Calculated properties

the reaction CH3OH* → CH3O* + H* on Ru(0001) precovered with 11.8 O per nm², 1.02 nm² cell by optB88-vdW//rev-vdW-DF2 (remark: the same calculation in rev-vdW-DF2 missed its lab check on clean surfaces' barriers) => activation barrier relative to the adsorbed reactant 1.35 eV, reverse activation barrier from the separately adsorbed products 0.85 eV, saddle-point energy with respect to the gaseous reactant 0.54 eV, ΔEa,app (covered − clean), with gas-phase reference states 0.54 eV
reaction chd* → cyclo[CH2CHCHCHCHCH]* + H* on Rh(111) precovered with 2.5 Me-amd per nm², 1.57 nm² cell, Me-amd: N,N'-dimethylacetamidinate, chd: 1,3-cyclohexadiene by rev-vdW-DF2 (remark: this method missed its lab check on clean surfaces' barriers) => activation barrier relative to the adsorbed reactant 0.33 eV
Ir(Me-amd)(CO)2* → Ir(CH3NC(CH3)NCH2)(CO)2* + H* on Ir(111) with 5.6 CO nm⁻² preadsorbed, 1.61 nm² cell, Me-amd: N,N'-dimethylacetamidinate by r2SCAN+rVV10//rev-vdW-DF2 (remark: the same calculation in rev-vdW-DF2 missed its lab check on clean surfaces' barriers) => activation barrier relative to the adsorbed reactant 0.67 eV